Simulation summary

TASK gives a Sn atom occupying an As lattice site (Sn<sub>As</sub>) in As<sub>2</sub>S<sub>5</sub> (C2/c, #15) (1 in 8) a net spin moment of the cell of 0.994 μB and a largest spin moment on one atom of 0.271 μB.
r²SCAN gives a neutral H interstitial in K2Na2SSe (P4mm) (24-atom cell) a net spin moment of the cell of 1 μB and a largest spin moment on one atom of 0.378 μB.
GGA-PBEsol predicts that a neutral C-site vacancy (V<sub>C</sub>) (5-fold site) in RbC (Pnma, #62) (32-atom cell) has a net spin moment of the cell of 2 μB.
r²SCAN gives a Pd atom occupying an In lattice site (Pd<sub>In</sub>) in wurtzite InAs (P6<sub>3</sub>mc, #186) (5.56% Pd) (remark: doubtful) a net spin moment of the cell of 0.250 μB and a largest spin moment on one atom of 0.060 μB.
optB88-vdW predicts that a neutral In-site vacancy (V<sub>In</sub>) (site 1 of 3) in YSc<sub>3</sub>In<sub>3</sub>N<sub>7</sub> (Cm, #8) (42-atom cell) (remark: doubtful: the moment doesn't fit the electron count, so bands are partly filled on this k-mesh) has a net spin moment of the cell of 0.755 μB and a largest spin moment on one atom of 0.183 μB.
r2SCAN+rVV10 gives a Bi atom occupying a Mn lattice site (Bi<sub>Mn</sub>) in Cd<sub>2</sub>MnHgTe<sub>4</sub> (Pmm2, #25) (1 in 4) (remark: doubtful: the moment doesn't fit the electron count, so bands are partly filled on this k-mesh) a net spin moment of the cell of 4.838 μB and a largest spin moment on one atom of 4.474 μB.
AM05 predicts that a C atom occupying an O lattice site (C<sub>O</sub>) in cubic inverse perovskite Ca<sub>3</sub>GeO (25% C) (remark: doubtful: the moment doesn't fit the electron count, so bands are partly filled on this k-mesh) has a net spin moment of the cell of 0.888 μB and a largest spin moment on one atom of 0.219 μB.
r2SCAN-L gives a Ta atom occupying a Ti lattice site (Ta<sub>Ti</sub>) in TiCu<sub>2</sub> (Fd-3m, #227) (1 in 8) (remark: doubtful) a net spin moment of the cell of 13.84 μB.
HSE12 gives a Te atom occupying a Mo lattice site (Te<sub>Mo</sub>) in VMoO<sub>5</sub> (P4/n, #85) (1 in 4) a net spin moment of the cell of 2 μB and a largest spin moment on one atom of 0.507 μB.
HSE12s gives a F atom occupying an O lattice site (F<sub>O</sub>) (site 2 of 2) in SrNi<sub>4</sub>O<sub>8</sub> (R-3m, #166) (1 in 16) a net spin moment of the cell of 5 μB and a largest spin moment on one atom of 1.803 μB.
r2SCAN+D3(BJ) gives an Y atom occupying a Sr lattice site (Y<sub>Sr</sub>) in SrCuTeF (P4/nmm, #129) (25% Y) a net spin moment of the cell of 1 μB and a largest spin moment on one atom of 0.207 μB.
rev-vdW-DF2 predicts that a neutral Ta-site vacancy (V<sub>Ta</sub>) in TaSe<sub>2</sub>H (R3m, #160) (28-atom cell) (remark: doubtful) has a net spin moment of the cell of 0.017 μB and a largest spin moment on one atom of 0.003 μB.
r²SCAN gives a Pt atom occupying a vanadium lattice site (Pt<sub>V</sub>) in high-pressure δ-V<sub>2</sub>O<sub>5</sub> (8.33% Pt) a net spin moment of the cell of 1 μB and a largest spin moment on one atom of 0.439 μB.
SCAN predicts that a neutral Ge-site vacancy (V<sub>Ge</sub>) (site 4 of 5) in SnGe<sub>5</sub> (P6<sub>3</sub>mc, #186) (48-atom cell) (remark: doubtful) has a net spin moment of the cell of 0.000 μB.
HLE16 gives Ti substituting for Sc (site 2 of 2) in Ba3Sc4O9 (R-3m) (1 in 12) a net spin moment of the cell of 1 μB and a largest spin moment on one atom of 0.954 μB.
mBEEF gives a neutral N-site vacancy (V<sub>N</sub>) (site 1 of 3) in Sr<sub>2</sub>LaNbN<sub>4</sub> (Pmn2<sub>1</sub>, #31) (32-atom cell) a net spin moment of the cell of 1 μB.